Relaxed structures from a DFT study of one Cl2 molecule in organosilicate glass (SiCOH) with one methyl group to each Si (modelled as Si22C22O33H66)

They can include metastable forms, forms that only their symmetry keeps from distorting, and reference structures, such as a clean host or a free molecule. Many lattices were held, and may come from another functional. Learned potentials proposed many of the starting structures, and made any amorphous part.

A cell of the film (22 C, 66 H, 33 O and 22 Si atoms), relaxed in r2SCAN+rVV10:
143
Lattice="11.0894 -0.0019 -0.0105 -0.0254 12.0279 0.3979 -0.02 0.3939 12.4046" pbc="T T T"
Si 4.722 3.497 0.111
H 0.957 1.749 0.232
C 5.822 2.022 0.152
O 1.328 7.077 0.281
C 0.783 2.822 0.355
H 10.83 2.951 0.643
O 5.556 4.819 0.583
O 6.163 7.34 0.95
O 3.478 3.299 1.142
Si 6.358 8.969 1.066
H 6.191 1.838 1.166
O 3.684 6.565 1.241
H 3.976 9.489 1.377
Si 5.23 6.131 1.497
Si 1.937 3.478 1.627
Si 2.105 6.565 1.623
H 9.387 4.2 1.84
H 8.937 2.485 1.858
H 10.061 7.111 1.886
O 7.737 9.235 1.91
C 4.891 9.693 1.945
O 1.635 5.046 1.965
H 4.988 10.779 2.051
H 10.59 12.026 2.086
H 7.712 3.724 2.152
H 8.524 6.292 2.188
H 0.851 10.895 2.182
C 8.758 3.455 2.336
C 9.282 6.94 2.634
H 0.954 0.404 2.673
H 2.008 8.712 2.809
C 0.268 11.617 2.764
H 4.767 9.27 2.949
H 7.45 12.027 2.851
O 1.772 2.664 3.023
C 1.791 7.669 3.06
Si 8.534 8.537 3.145
C 5.48 5.761 3.285
H 6.094 0.543 3.428
H 0.762 7.622 3.422
H 6.516 5.524 3.546
H 9.73 6.408 3.477
H 4.858 4.904 3.572
O 9.706 9.527 3.638
C 6.974 11.957 3.836
H 5.18 6.615 3.901
H 2.452 7.395 3.891
H 6.671 10.915 3.974
Si 9.109 3.351 4.144
Si 10.556 10.791 4.19
O 10.704 3.264 4.425
O 7.451 8.317 4.35
Si 1.183 2.885 4.529
Si 8.146 0.465 4.774
O 8.344 2.07 4.762
O 8.532 4.664 4.907
H 2.089 5.154 4.853
H 3.817 11.865 4.942
H 4.401 1.451 5.005
O 9.577 11.801 4.998
O 0.579 10.231 5.243
O 1.34 1.468 5.309
C 4.01 0.505 5.398
C 2.144 4.204 5.395
H 3.2 3.918 5.464
H 10.357 7.329 5.558
H 0.083 5.769 5.726
Si 7.332 8.153 5.963
H 4.894 8.027 6.131
C 10.413 6.415 6.159
H 5.454 9.713 6.194
Si 2.434 0.786 6.307
Si 8.794 5.53 6.257
H 1.75 7.853 6.325
H 1.786 4.359 6.418
O 7.566 6.598 6.389
H 4.764 12.097 6.427
C 5.669 8.692 6.526
O 8.517 9.061 6.612
O 7.482 12.094 6.611
Si 0.938 10.117 6.825
C 1.933 8.592 7.111
H 3.002 8.823 7.12
H 10.756 6.694 7.16
O 1.793 11.424 7.277
O 8.755 4.523 7.531
O 2.707 1.776 7.573
H 5.602 8.67 7.62
O 10.666 10.103 7.706
H 3.248 6.061 7.879
H 4.612 4.944 8.018
Si 9.191 9.531 8.003
O 8.992 1.189 8.093
H 1.67 8.136 8.069
Si 7.771 12.157 8.207
H 5.838 1.522 8.278
C 3.977 5.638 8.579
C 6.247 0.592 8.691
O 8.274 10.677 8.689
O 0.374 1.781 8.77
H 4.61 6.454 8.941
Si 1.954 2.057 8.993
O 9.249 8.277 9.01
H 5.455 11.844 8.985
Si 8.873 4.602 9.155
Si 9.942 1.71 9.305
O 2.144 3.623 9.378
O 9.934 5.782 9.524
H 6.507 4.164 9.635
H 6.832 5.897 9.551
O 9.456 3.202 9.725
H 3.31 8.648 9.672
H 6.423 0.743 9.761
C 7.23 4.94 9.905
Si 3.105 4.792 9.964
Si 9.962 7.302 10.093
O 0.434 7.755 10.225
C 2.675 0.934 10.268
H 3.757 1.084 10.333
H 2.471 11.922 10.371
C 3.107 8.567 10.744
C 9.822 0.586 10.764
O 2.19 5.846 10.801
H 10.117 11.6 10.899
O 4.15 4.101 11.003
H 7.281 4.983 10.998
H 8.794 0.522 11.14
Si 1.743 7.382 11.11
H 2.855 9.566 11.116
H 4.024 8.242 11.247
H 7.36 9.71 11.219
H 5.622 10.054 11.208
H 2.249 1.088 11.263
H 10.451 0.942 11.585
H 8.022 7.251 11.606
C 9.101 7.393 11.705
H 0.896 3.704 11.789
C 6.538 10.133 11.803
H 6.669 2.557 11.901
H 6.748 11.201 11.938
H 5.263 1.522 12.227
H 9.271 8.351 12.207
H 9.48 6.603 12.36

A cell of the film with one added Cl2 (22 C, 2 Cl, 66 H, 33 O and 22 Si atoms), relaxed in r2SCAN+rVV10:
145
Lattice="11.7805 -0.0868 0.4694 -0.0951 12.0112 -0.5051 0.4679 -0.5009 11.1745" pbc="T T T"
O 10.832 7.28 0.241
O 1.022 5.67 0.259
O 0.907 10.625 0.255
H 7.798 9.472 0.55
Si 2.486 10.77 0.647
C 10.601 0.256 0.675
H 11.075 1.241 0.654
H 9.476 4.793 0.681
Si 2.561 5.698 0.833
H 2.639 1.192 0.872
C 8.66 8.997 1.029
H 7.198 11.749 1.026
O 6.932 2.794 1.141
C 9.61 3.787 1.091
O 2.919 7.237 1.175
H 5.634 8.726 1.283
H 4.139 0.579 1.541
C 3.05 0.48 1.595
H 8.29 8.147 1.612
H 10.321 0.044 1.712
H 10.535 3.793 1.671
H 9.097 9.721 1.719
O 2.785 9.769 1.891
H 0.795 1.792 2.147
Si 8.155 3.292 2.123
H 2.587 3.552 2.057
C 5.268 8.359 2.247
C 2.787 4.601 2.295
Si 3.419 8.318 2.296
H 5.975 0.517 2.397
H 5.663 7.345 2.39
H 6.383 10.891 2.353
C 6.835 -0.146 2.519
H 2.73 0.769 2.6
H 3.839 4.663 2.605
H 7.285 5.546 2.635
H 11.218 9.344 2.834
C 0.159 2.228 2.918
H 0.368 3.3 2.98
H 5.683 8.989 3.04
O 8.566 2.025 3.08
H 10.897 2.026 3.08
H 2.159 4.885 3.144
Cl 11.224 6.015 3.112
C 7.526 4.648 3.215
O 9.196 11.671 3.463
Si 8.014 0.627 3.691
H 6.621 4.324 3.742
H 9.843 8.599 3.672
C 10.701 9.263 3.797
H 8.271 4.921 3.971
H 1.731 7.752 4.024
C 2.823 7.83 3.977
H 3.396 11.05 4.168
H 3.242 6.856 4.253
Si 10.26 10.918 4.439
H 4.71 0.3 4.459
H 11.388 8.787 4.502
Si 0.347 1.442 4.559
H 3.147 8.548 4.737
H 7.545 8.754 4.944
O 11.723 -0.223 5.012
H 3.998 4.726 4.977
O 7.259 0.906 5.109
O 1.868 1.54 5.105
Cl 10.79 6.132 5.061
C 4.096 -0.216 5.203
H 6.741 10.295 5.284
H 1.309 9.852 5.398
H 4.672 11.278 5.39
H 1.015 4.446 5.6
H 5.485 5.43 5.639
C 7.192 9.411 5.748
C 4.528 4.97 5.903
O 9.615 10.849 5.943
O 11.123 2.126 6.036
Si 3.001 0.951 6.11
H 6.407 8.877 6.293
H 3.935 5.708 6.447
H 7.72 6.554 6.403
C 1.003 9.677 6.434
O 6.328 2.943 6.515
H 1.77 5.761 6.508
Si 7.229 1.606 6.558
C 1.236 4.81 6.606
H 1.113 8.609 6.645
O 3.787 2.251 6.669
Si 8.605 9.922 6.825
Si 4.835 3.459 6.913
O 8.7 2.001 7.044
H 11.72 9.83 6.977
H 1.905 4.086 7.082
H 8.283 5.136 7.293
O 2.305 0.196 7.377
Si 10.255 2.273 7.389
C 7.995 6.186 7.398
O 9.446 8.645 7.368
O 6.551 0.571 7.612
Si 1.965 10.753 7.571
O 10.825 6.419 7.722
O 10.367 3.834 7.83
H 5.242 7.791 7.807
O 3.407 10.077 7.929
H 7.109 6.231 8.036
Si 11.498 4.963 8.081
Si 9.405 7.174 8.061
O 8.101 10.788 8.118
H 10.823 0.125 8.417
O 4.766 3.831 8.492
H 1.429 7.671 8.58
C 10.818 1.171 8.737
H 7.402 3.745 8.822
C 5.355 8.165 8.829
H 2.741 6.526 8.934
Si 6.98 -0.202 8.978
H 6.426 8.251 9.044
O 1.166 11.029 8.96
O 5.613 11.002 9.025
H 11.825 1.425 9.085
Si 4.524 9.795 9.079
H 1.901 3.015 9.27
H 2.734 1.458 9.392
C 1.936 7.122 9.38
H 4.943 7.408 9.505
H 10.129 1.252 9.583
O 11.87 4.902 9.666
O 9.357 7.356 9.676
H 8.836 3.685 9.845
C 2.627 2.441 9.855
C 7.745 3.713 9.858
Si 4.23 3.341 9.95
O 7.464 0.859 10.1
H 2.391 7.85 10.056
H 7.438 4.656 10.33
Si 0.744 6.031 10.264
O 11.208 9.152 10.303
O 3.845 9.801 10.546
O 5.362 2.392 10.64
Si 6.988 2.292 10.746
Si 12.097 10.453 10.724
O 4.042 4.707 10.826
H 2.188 2.312 10.851
Si 10.283 7.945 10.888
H 10.153 -0.198 11.251
H 10.223 2.602 11.423

A cell of the film with one added Cl2 (22 C, 2 Cl, 66 H, 33 O and 22 Si atoms), relaxed in r2SCAN+rVV10:
145
Lattice="11.7805 -0.0868 0.4694 -0.0951 12.0112 -0.5051 0.4679 -0.5009 11.1745" pbc="T T T"
O 1.058 5.577 0.096
O 0.836 11.135 0.142
C 10.255 0.28 0.432
H 10.604 1.316 0.409
Si 2.347 10.763 0.595
Si 2.597 5.521 0.651
H 7.927 9.424 0.678
O 3.089 7.014 1.049
H 7.338 11.736 1.024
C 8.808 8.914 1.08
H 10.358 3.629 1.21
Cl 6.309 6.139 1.195
H 3.502 0.958 1.31
O 7.323 2.79 1.256
H 9.421 5.121 1.337
H 9.924 0.055 1.451
O 2.222 9.452 1.544
H 8.457 8.037 1.635
H 2.594 3.326 1.798
H 9.297 9.593 1.78
C 9.732 4.222 1.883
H 5.302 8.949 1.94
H 4.136 11.757 1.852
C 3.275 0.126 1.986
H 0.843 1.396 1.959
C 2.772 4.367 2.08
Si 2.974 8.161 2.206
H 6.431 10.899 2.307
H 6.129 0.562 2.355
C 6.945 -0.151 2.5
H 0.389 3.017 2.524
Si 8.246 3.313 2.501
H 3.803 4.431 2.45
C 0.174 1.95 2.62
H 10.364 4.551 2.715
H 2.717 0.509 2.842
H 10.93 1.701 2.753
C 4.661 8.667 2.784
H 2.1 4.603 2.91
H 1.022 7.043 3.223
H 11.323 9.066 3.156
O 8.677 1.966 3.331
H 5.159 7.855 3.323
H 7.227 5.431 3.351
O 9.292 11.514 3.411
H 4.599 9.525 3.462
C 1.971 7.453 3.586
C 7.256 4.378 3.655
Si 8.114 0.503 3.752
H 6.23 4.014 3.768
H 9.785 8.539 3.859
H 2.534 6.637 4.053
C 10.696 9.114 4.053
Si 0.309 1.416 4.365
H 1.744 8.179 4.367
H 3.488 11.172 4.414
Si 10.318 10.858 4.495
H 4.742 0.467 4.618
H 7.714 4.354 4.652
H 7.592 9.204 4.719
O 1.817 1.677 4.911
H 11.231 8.62 4.868
O 11.777 -0.27 5.017
H 4.191 5.058 5.13
O 7.361 0.613 5.197
H 0.839 5.033 5.201
H 1.392 9.978 5.329
C 4.1 0.012 5.376
H 6.469 10.229 5.605
O 11.02 2.16 5.726
C 7.219 9.441 5.723
H 4.64 11.644 5.677
H 5.651 5.577 5.994
O 9.613 10.963 5.973
Si 2.853 1.18 6.058
C 4.665 5.118 6.115
H 6.726 8.545 6.107
O 6.124 2.717 6.165
C 1.211 5.045 6.231
H 1.868 5.912 6.334
H 8.078 6.311 6.274
H 1.802 4.138 6.386
C 1.183 9.718 6.371
Si 7.223 1.58 6.481
H 1.617 8.735 6.58
O 3.534 2.524 6.663
H 4.06 5.773 6.747
O 8.628 2.276 6.817
Si 8.611 9.989 6.814
Si 4.853 3.449 6.87
H 11.879 9.542 6.954
Si 10.219 2.43 7.11
O 2.009 0.442 7.237
O 9.501 8.732 7.309
C 8.074 6.272 7.37
H 5.023 8.326 7.399
O 10.431 3.993 7.494
Si 1.851 11.014 7.49
O 6.675 0.722 7.745
H 8.165 5.224 7.663
H 7.106 6.64 7.721
O 10.91 6.566 7.656
Si 11.57 5.086 7.85
O 3.369 10.632 7.948
Si 9.485 7.267 8.013
O 8.075 10.775 8.144
H 10.871 0.31 8.16
C 10.766 1.347 8.483
O 5.13 3.57 8.463
C 5.165 8.477 8.473
H 1.501 7.732 8.563
H 6.243 8.467 8.673
H 2.791 6.533 8.822
O 0.914 11.193 8.79
H 11.732 1.673 8.882
H 8.103 3.501 8.874
H 4.701 7.633 8.99
Si 4.444 10.082 9.03
Si 7.064 -0.126 9.075
O 5.635 11.188 9.148
H 10.037 1.37 9.297
H 2.346 2.302 9.252
C 2.002 7.113 9.314
H 3.523 0.996 9.444
O 11.994 4.876 9.418
O 9.409 7.462 9.623
C 3.178 1.944 9.866
Si 4.548 3.169 9.93
C 8.325 3.585 9.94
H 2.475 7.772 10.046
H 9.406 3.463 10.065
Si 0.8 5.96 10.106
O 7.678 0.835 10.219
H 8.072 4.602 10.251
O 11.32 9.145 10.358
O 3.731 9.898 10.469
O 4.03 4.55 10.607
Si 11.954 10.622 10.616
O 5.774 2.564 10.805
Cl 6.401 6.763 10.783
H 9.863 -0.307 10.935
H 2.789 1.742 10.87
Si 7.379 2.317 10.87
Si 10.366 7.923 10.86
O 11.34 6.677 11.265

A cell of the film with one added Cl2 (22 C, 2 Cl, 66 H, 33 O and 22 Si atoms), relaxed in r2SCAN+rVV10:
145
Lattice="11.7805 -0.0868 0.4694 -0.0951 12.0112 -0.5051 0.4679 -0.5009 11.1745" pbc="T T T"
O 1.053 5.603 0.097
O 0.841 11.146 0.134
C 10.252 0.288 0.444
H 10.594 1.326 0.432
Si 2.593 5.543 0.65
Si 2.35 10.776 0.599
H 7.918 9.438 0.678
H 7.346 11.774 1.021
O 3.088 7.033 1.052
C 8.802 8.932 1.079
H 10.371 3.645 1.231
Cl 6.316 6.165 1.188
H 3.499 0.976 1.317
O 7.327 2.813 1.257
H 9.426 5.134 1.33
H 9.923 0.051 1.461
H 8.456 8.055 1.636
O 2.221 9.47 1.554
H 2.571 3.346 1.791
H 9.29 9.615 1.777
C 9.735 4.244 1.89
H 5.298 8.968 1.941
H 4.131 11.774 1.859
C 3.271 0.143 1.991
H 0.826 1.404 1.96
C 2.767 4.384 2.075
Si 2.973 8.178 2.211
H 6.453 10.907 2.294
H 6.124 0.57 2.362
H 3.802 4.431 2.436
C 6.952 -0.132 2.499
H 0.397 3.03 2.531
Si 8.245 3.337 2.504
C 0.17 1.966 2.629
H 10.358 4.587 2.724
H 2.71 0.525 2.846
H 10.921 1.729 2.772
C 4.662 8.682 2.787
H 2.106 4.628 2.91
H 1.017 7.064 3.221
H 11.313 9.083 3.156
O 8.67 1.992 3.339
H 5.164 7.868 3.32
H 7.263 5.469 3.358
O 9.294 11.54 3.417
H 4.603 9.537 3.469
C 7.249 4.41 3.646
C 1.965 7.472 3.589
H 6.208 4.078 3.713
Si 8.113 0.525 3.756
H 9.773 8.562 3.861
H 2.522 6.655 4.06
C 10.687 9.132 4.054
Si 0.314 1.428 4.371
H 1.736 8.201 4.365
H 3.489 11.178 4.42
Si 10.319 10.877 4.5
H 4.74 0.472 4.612
H 7.668 4.355 4.658
H 7.588 9.262 4.709
O 1.824 1.687 4.913
H 11.221 8.634 4.867
O 11.783 -0.259 5.018
H 4.186 5.061 5.113
O 7.357 0.63 5.2
H 0.829 5.05 5.198
H 1.358 10.005 5.333
C 4.103 0.019 5.376
H 6.455 10.243 5.63
O 11.027 2.168 5.739
C 7.221 9.466 5.722
H 4.65 11.654 5.673
H 5.641 5.595 5.976
O 9.618 10.982 5.979
Si 2.86 1.189 6.06
C 4.658 5.13 6.098
H 6.747 8.552 6.086
O 6.133 2.739 6.168
C 1.204 5.063 6.227
H 1.86 5.933 6.327
H 8.088 6.316 6.268
H 1.797 4.158 6.381
C 1.196 9.72 6.377
Si 7.223 1.594 6.486
H 1.681 8.755 6.555
O 3.544 2.533 6.663
H 4.047 5.787 6.723
O 8.633 2.279 6.825
Si 8.612 10.009 6.817
Si 4.856 3.468 6.866
H 11.9 9.496 6.994
Si 10.222 2.442 7.119
O 2.014 0.452 7.238
O 9.497 8.748 7.309
C 8.066 6.29 7.365
H 5.055 8.368 7.391
O 10.429 4.007 7.495
Si 1.852 11.025 7.495
O 6.668 0.737 7.748
H 8.141 5.245 7.671
O 10.902 6.58 7.661
H 7.097 6.672 7.697
Si 11.567 5.102 7.85
Si 9.476 7.283 8.014
O 3.367 10.65 7.967
O 8.077 10.797 8.147
H 10.862 0.328 8.19
C 10.769 1.37 8.501
O 5.128 3.602 8.458
C 5.171 8.497 8.472
H 1.485 7.763 8.567
H 6.244 8.478 8.697
H 2.774 6.558 8.804
O 0.903 11.211 8.787
H 11.741 1.692 8.888
H 8.155 3.503 8.874
H 4.691 7.646 8.961
Si 4.449 10.098 9.039
Si 7.065 -0.106 9.079
O 5.639 11.205 9.155
H 10.047 1.41 9.32
H 2.357 2.307 9.251
C 1.992 7.137 9.309
H 3.549 1.014 9.434
O 11.998 4.892 9.416
O 9.397 7.48 9.624
C 3.195 1.956 9.86
Si 4.551 3.195 9.925
C 8.341 3.609 9.945
H 2.475 7.79 10.04
H 9.419 3.506 10.106
Si 0.796 5.981 10.105
O 7.676 0.861 10.219
H 8.061 4.626 10.229
O 11.315 9.16 10.356
O 3.745 9.904 10.482
O 4.019 4.572 10.599
Si 11.952 10.636 10.616
O 5.782 2.604 10.8
Cl 6.385 6.774 10.769
H 9.859 -0.297 10.947
H 2.81 1.744 10.865
Si 7.385 2.344 10.87
Si 10.359 7.941 10.858
O 11.332 6.693 11.261

A cell of the film with one added Cl2 (22 C, 2 Cl, 66 H, 33 O and 22 Si atoms), relaxed in r2SCAN+rVV10:
145
Lattice="11.7805 -0.0868 0.4694 -0.0951 12.0112 -0.5051 0.4679 -0.5009 11.1745" pbc="T T T"
O 0.92 10.654 0.215
C 10.563 0.215 0.557
H 11.013 1.212 0.609
Si 2.667 5.739 0.593
Si 2.494 10.802 0.614
H 8.121 9.255 0.662
H 2.647 1.241 0.927
O 2.867 7.301 0.973
C 8.996 8.677 0.976
H 5.627 8.834 1.002
O 7.584 3.044 1.108
H 7.142 11.766 1.183
H 4.17 0.556 1.451
Cl 10.285 4.591 1.497
H 8.639 7.758 1.454
H 10.207 -0.04 1.561
C 3.086 0.493 1.591
H 9.538 9.267 1.718
O 2.815 9.785 1.839
H 2.548 3.652 1.939
H 5.688 7.293 1.87
C 5.316 8.324 1.92
H 0.733 1.618 2.054
C 2.598 4.727 2.13
Si 3.474 8.314 2.107
C 6.93 11.487 2.223
H 7.16 10.425 2.328
H 5.859 11.611 2.398
H 4.935 3.401 2.493
H 2.853 0.759 2.626
H 5.296 1.696 2.599
Si 7.336 3.093 2.722
H 3.503 4.911 2.72
Cl 10.954 5.992 2.728
C 0.161 2.118 2.836
H 0.426 3.178 2.835
H 1.746 5.007 2.754
H 7.626 5.561 2.774
H 5.802 8.815 2.769
C 5.56 2.669 3.012
H 10.879 1.958 3.058
H 11.366 9.11 3.14
O 8.352 1.962 3.352
C 7.714 4.738 3.491
O 9.408 11.671 3.501
C 2.983 7.803 3.815
Si 8.086 0.448 3.878
H 8.719 4.768 3.923
H 1.894 7.744 3.92
H 9.845 8.579 3.894
H 5.299 2.682 4.073
H 3.405 6.832 4.089
C 10.76 9.157 4.053
H 3.476 11.173 4.237
H 7.002 4.914 4.305
Si 0.417 1.402 4.501
H 3.349 8.538 4.541
Si 10.427 10.908 4.524
O 11.84 11.709 4.502
H 4.805 0.419 4.575
H 0.473 4.984 4.758
H 7.631 9.144 4.811
H 11.32 8.677 4.864
H 4.367 4.87 5.009
O 1.921 1.658 5.057
C 4.152 -0.085 5.29
O 7.389 0.594 5.348
H 1.406 10.055 5.381
H 6.613 10.388 5.544
H 4.687 11.416 5.519
H 1.694 5.909 5.639
C 1.042 5.032 5.693
H 1.668 4.136 5.755
C 7.273 9.547 5.767
O 11.109 1.998 5.949
O 9.749 11.001 6.011
Si 3.016 1.098 6.124
C 4.629 5.056 6.056
H 5.505 5.711 6.084
H 7.93 6.586 6.128
H 6.685 8.761 6.249
O 6.352 2.845 6.326
H 1.821 8.707 6.446
C 1.34 9.688 6.41
H 3.792 5.585 6.522
Si 7.299 1.57 6.632
H 0.28 9.55 6.648
O 3.771 2.409 6.713
Si 8.7 10.057 6.829
Si 4.97 3.476 6.932
O 8.746 2.084 7.079
H 8.329 5.212 7.161
C 8.105 6.281 7.167
Si 10.323 2.374 7.306
O 9.54 8.753 7.279
O 2.26 0.359 7.362
O 10.466 3.984 7.485
O 10.944 6.568 7.473
Si 11.644 5.097 7.562
Si 2.108 10.903 7.567
H 7.183 6.436 7.734
O 6.61 0.728 7.839
H 5.199 8.007 7.752
Si 9.513 7.242 7.869
O 3.637 10.468 7.956
O 8.199 10.87 8.154
H 1.676 7.861 8.303
O 5.156 3.754 8.52
O 0.59 5.009 8.543
H 10.851 0.391 8.629
H 3.065 6.785 8.566
C 5.491 8.391 8.734
C 10.968 1.471 8.763
H 7.907 3.824 8.778
H 6.581 8.495 8.757
H 12.033 1.674 8.914
O 1.243 11.073 8.928
C 2.206 7.264 9.05
Si 7.159 -0.082 9.14
Si 4.674 10.005 9.122
H 2.424 2.773 9.185
O 5.812 11.165 9.304
O 9.432 7.363 9.489
H 5.218 7.635 9.478
H 3.34 1.323 9.61
H 10.433 1.754 9.673
Si 1.061 6.007 9.744
C 8.195 3.836 9.829
H 2.583 7.936 9.824
C 3.111 2.346 9.922
H 9.288 3.855 9.885
Si 4.643 3.362 10.017
O 7.816 0.951 10.198
O 11.316 9.129 10.175
H 7.834 4.778 10.261
O 3.878 9.857 10.52
Si 12.133 10.457 10.649
Si 10.473 7.82 10.66
Si 7.463 2.447 10.781
O 5.833 2.561 10.788
O 4.385 4.757 10.831
H 2.571 2.308 10.873
O 1.777 5.1 10.886
O 11.54 6.619 10.892
H 10.166 -0.231 11.063

A cell of the film with one added Cl2 (22 C, 2 Cl, 66 H, 33 O and 22 Si atoms), relaxed in r2SCAN+rVV10:
145
Lattice="11.7805 -0.0868 0.4694 -0.0951 12.0112 -0.5051 0.4679 -0.5009 11.1745" pbc="T T T"
O 0.802 10.152 -0.139
C 10.368 11.919 0.17
Si 2.548 5.718 0.513
H 7.89 9.041 0.721
Si 2.086 10.761 0.667
H 10.957 0.874 0.805
H 9.815 4.744 0.847
O 2.752 7.274 0.918
O 7.344 2.977 1.046
H 10.548 3.141 0.96
C 8.807 8.497 0.96
H 5.383 9.138 1.009
H 1.623 1.131 1.131
H 7.269 11.565 1.102
H 10.086 11.552 1.162
C 10.004 3.904 1.526
H 8.525 7.564 1.462
Cl 4.635 1.135 1.577
H 2.484 3.58 1.745
H 5.612 7.532 1.718
H 9.388 9.098 1.664
O 2.524 9.724 1.833
C 1.636 0.343 1.89
C 5.132 8.506 1.867
C 2.62 4.636 1.999
Si 3.303 8.303 2.065
H 0.613 0.202 2.244
Si 8.409 3.292 2.244
C 7.095 11.396 2.17
H 10.677 4.275 2.304
H 7.37 10.363 2.397
H 6.026 11.499 2.355
H 3.605 4.725 2.47
H 2.245 0.682 2.729
H 1.863 4.91 2.742
H 5.568 8.967 2.759
H 7.465 5.488 2.858
H 0.736 2.885 3.018
O 8.629 1.892 3.058
Cl 5.021 2.265 3.16
H 11.334 9.089 3.15
H 11.053 1.826 3.279
C 7.731 4.573 3.402
O 9.495 11.678 3.538
Si 8.217 0.482 3.728
C 2.895 7.688 3.757
H 6.847 4.228 3.945
H 3.359 6.716 3.948
H 1.815 7.587 3.906
H 9.796 8.581 3.874
C 11.672 2.346 4.011
C 10.728 9.124 4.063
H 3.456 11.02 4.101
H 8.489 4.835 4.151
H 11.061 3.148 4.437
H 3.274 8.389 4.509
Si 10.42 10.861 4.597
O 11.835 11.658 4.654
H 5.029 -0.033 4.815
H 4.173 4.481 4.757
H 0.462 5.197 4.76
H 11.268 8.586 4.849
C 4.068 11.564 4.831
Si 0.465 1.328 4.899
H 7.501 8.96 4.92
O 7.441 0.764 5.135
O 2.068 1.485 5.1
H 1.407 9.942 5.329
H 6.676 10.46 5.369
H 5.41 5.461 5.574
H 4.435 10.85 5.575
H 1.546 4.159 5.707
C 4.547 4.806 5.734
C 0.965 5.086 5.727
H 1.659 5.927 5.828
C 7.161 9.566 5.769
H 7.734 6.601 6.03
Si 3.149 0.862 6.149
O 9.675 10.906 6.051
H 3.759 5.395 6.21
H 6.406 8.98 6.305
C 1.366 9.54 6.345
O 6.527 2.913 6.36
H 1.95 8.617 6.367
Si 7.385 1.551 6.536
H 0.323 9.282 6.564
O 11.499 1.649 6.736
O 4.021 2.119 6.677
Si 5.023 3.384 6.8
Si 8.589 10.002 6.861
H 8.109 5.153 6.967
C 7.903 6.223 7.044
O 8.863 1.861 7.067
O 9.359 8.662 7.321
O 2.33 0.213 7.403
O 10.373 3.897 7.416
O 10.753 6.484 7.478
O 6.61 0.624 7.625
Si 10.322 2.281 7.632
Si 11.51 5.044 7.554
H 6.976 6.347 7.615
Si 1.988 10.766 7.577
Si 9.297 7.128 7.838
O 3.412 10.261 8.197
O 8.092 10.821 8.188
O 5.036 3.863 8.35
H 1.467 7.736 8.258
H 5.356 8.108 8.276
O 0.43 4.912 8.543
H 2.867 6.69 8.57
H 7.892 3.881 8.72
O 0.902 10.958 8.774
Si 7.058 -0.068 9.028
C 2 7.176 9.032
H 2.272 2.725 9.125
O 5.654 11.281 9.186
H 10.624 0.582 9.29
C 10.69 1.675 9.319
C 5.325 8.465 9.312
H 3.337 1.343 9.413
Si 4.521 10.128 9.372
O 9.15 7.145 9.462
H 11.73 1.929 9.554
H 6.357 8.508 9.679
C 3.053 2.332 9.783
Si 4.521 3.44 9.837
C 8.092 3.929 9.793
Si 0.868 5.918 9.752
H 2.353 7.885 9.781
H 9.168 4.043 9.934
H 4.79 7.71 9.896
O 7.677 1.034 10.033
O 10.997 8.941 10.004
H 10.051 2.033 10.121
H 7.614 4.846 10.161
Si 11.914 10.188 10.501
O 5.726 2.691 10.614
O 4.195 4.829 10.63
Si 10.211 7.642 10.598
Si 7.335 2.503 10.68
H 2.616 2.21 10.78
O 3.812 10.428 10.809
O 1.585 5.053 10.927
O 11.305 6.473 10.875
H 10.014 -0.428 11.274
